CSi7 (Pm) by revTPSS (remark: doubtful: it includes the strain energy of another functional's geometry) => formation energy 0.14 eV/atom